At the PBE level, CsRbPtCl3Br3 (No. 160) shows a shear modulus (Hill average) of 4.89 GPa, a Young's modulus (Hill average) of 12.41 GPa, an elastic constant C11 of 15.94 GPa, an elastic constant C12 of 5.70 GPa and an elastic constant C13 of 5.30 GPa.